compound	case	method	remark	surface stress component parallel to the 5.23 Å lattice vector (positive = tensile) [N/m]	surface stress perpendicular to the 5.23 Å cell edge (tensile positive) [N/m]	shear surface stress along the 5.23 Å cell edge (absolute value) [N/m]
slab model of the monoclinic ZrO2 (-101) surface (P21/c, free-standing, 8 cation layers)	with 3 NH3 taken up on each face per 35 Å² cell	r2SCAN+rVV10	not checked against measurements	0.89	1.14	0.32